Calculated properties

r2SCAN gives Ni in solid solution in AlSc in Pm-3m (chemical potentials bounded by the elemental phases or spontaneous vacancy formation, competing compounds not considered) (remark: this method missed its lab check; this route is in doubt) an equilibrium activation energy of diffusion by Al vacancies, from its most stable site (Sc-rich) of 2.75 eV and an equilibrium activation energy of diffusion by Al vacancies, from its most stable site (Al-rich) of 4.52 eV.
r2SCAN predicts that Ag in solid solution in AlRh in Pm-3m (chemical potentials bounded by the elemental phases or spontaneous vacancy formation, competing compounds not considered) (remark: this method missed its lab check) has an equilibrium activation energy of diffusion by Al vacancies, from its most stable site (Rh-rich) of 2.70 eV and an equilibrium activation energy of diffusion by Al vacancies, from its most stable site (Al-rich) of 5.56 eV.